[r²SCAN+rVV10] WSe2(0001)/AlGa3N4(010) [wurtzite (11-20)] stack: work of separation = 0.381 J/m², shortest distance across = 3.10 Å, interface dipole = -0.322 eV
[r²SCAN+rVV10] MgO(100)/ZrOS(100) stack: work of separation = 1.49 J/m², shortest distance across = 2.07 Å, interface dipole = -0.750 eV
[r²SCAN+rVV10] Co(0001) on Pb-ended PbTiO3(100) (tetragonal perovskite structure) (remark: this method failed a lab check: a work of adhesion's change between two substrates): work of separation = 1.04 J/m², work of adhesion (at most twice the metal's surface energy) = 1.04 J/m², contact angle = 126 degrees
[r²SCAN+rVV10] Pt(100)/Ca4P2O(001) stack (remark: this method failed a lab check: work of separation): work of separation = 2.44 J/m²
[r²SCAN+rVV10] AlF3(01-12)/GaF3(01-12) stack: work of separation = 2.10 J/m², shortest distance across = 1.80 Å, interface dipole = 0.382 eV
[r²SCAN+rVV10] CaF2(111)/AlP(111)A stack, fit 2: work of separation = 1.15 J/m², shortest distance across = 1.89 Å, interface dipole = -1.49 eV
[r²SCAN+rVV10] TiN(100)/NbB(010) stack, fit 3: work of separation = 2.68 J/m², shortest distance across = 2.25 Å, contact potential = -1.24 eV
[r²SCAN+rVV10] PtCoO2(0001)/Li2Te(111) stack (remark: this method failed a lab check: work of separation): work of separation = 1.97 J/m²